Computed values

Compound, Theory, Remark, Activation energy for migration of the Mg–vacancy pair on Rh sites along [001] [eV], Activation energy for migration of the Mg–vacancy pair on Rh sites along [1-20] [eV], Em^[001] (Mg interstitial/interstitialcy) [eV], Em^[1-20] (Mg interstitial/interstitialcy) [eV]
Mg migration along the Σ5 (210)[001] symmetric tilt grain boundary in fcc Rh, RPBE, the same calculation in r2SCAN missed its lab check, 1.60, 1.87, 1.23, 1.54